DFT results

When Au (Fm-3m) (shear plane (110), shear direction [1-10], remaining stresses zero) is calculated with r2SCAN, the minimum Au–Au distance at maximum stress among atoms that are neighbors in the unstrained crystal is 2.86 Å and the max. Au-Au interatomic distance at max. stress (zero-strain neighbor list) is 3.06 Å.